compound; symmetry; case; theory; surface energy γ [J m-2]
Zr7SnO16; P-1; (110) surface; r2SCAN meta-GGA; 1.31
MgCoGa2(110); Pnma, #62; nonmagnetic calculation; r2SCAN meta-GGA; 1.35
Zn7Mo16TcO56(10-1); P1, #1; -; r2SCAN meta-GGA; 0.28
Ta2MoN3(10-10); P-62m, #189; -; r2SCAN meta-GGA; 2.61